Calculated properties

Calculations on a surface Mo atom (bonded to 2 O and 10 Mo, and to C of the adsorbate; 1.1 Å below the adsorbate-free surface's top heavy atom) beside reacted ZnEt2 (split into C2H5Zn (on Mo) and C2H5 (on Mo)) on Mo(110), with half a layer of O in threefold hollows (2×1) (coverage 0.89 per nm²) with PBEsol ΔSCF on r2SCAN+rVV10 geometries (remark: its lab check passed, but had no case like this; other products may be lower) yield a Mo 3d5/2 core-electron binding energy (CEBE) from E_F on a scale anchored to one measured line of 228.32 eV and a Mo 3d5/2 chemical shift referenced to the substrate's own Mo 3d5/2 line of 0.43 eV.